{"compound": "SiH3Cl* on Si-terminated RhSi(011) (MnP prototype, b < a < c) at a preadsorbed Rh coverage of 20.2 nm⁻²", "system": "supercell area of 1.58 nm²", "method": "rev-vdW-DF2", "remark": "an adsorbed state may be short-lived; it may split as it lands", "closest Cl(ads)–Rh(surf) contact [Å]": 2.42, "maximum Si-H bond length within the adsorbate [Å]": 1.49, "d(Si–Cl) in the adsorbate [Å]": 2.13}